Calculations on NaCa$_3$RuO$_6$ in No. 167 (temperature: 300) with Boltzmann equation in the hybrid HSE06 (remark: without scattering by spins) yield a HSE06-BTE ⟨κ$_l$⟩ at 300 K of 4.33 W m⁻¹ K⁻¹, a κ$_L$ along the lowest-κ direction at 300 K (HSE06, BTE) of 4.00 W m⁻¹ K⁻¹ and a lattice thermal conductivity anisotropy ratio κ$_{max}$/κ$_{min}$ at 300 K (BTE, HSE06) of 1.25.
With DFT-r2SCAN, we obtain for Sc$_4$PtCd in No. 216 a G-modulus of 34 GPa and a Young's modulus of elasticity of 90 GPa.
Calculations on KCuO in No. 139 with DFT-HSE06 yield a HSE06 birefringence at 193 nm of 0.149 and a refractive index n at 193 nm from the HSE06 band structure of 1.39.
With anisotropic Eliashberg theory in r2SCAN, we obtain for La$_2$PtGe in No. 11 an anisotropic Migdal–Eliashberg critical temperature T$_c$ calculated with r²SCAN of 0.0 K.